r2SCAN predicts that a titanium interstitial in body-centered tetragonal NbO2 (space group I41/a) (remark: this charge state isn't settled) has a closest titanium–oxygen distance, charge state +5 of 2.04 angstrom, a closest titanium–oxygen distance, charge state +4 of 2.07 angstrom and a closest titanium–oxygen distance, charge state 0 of 2.07 angstrom.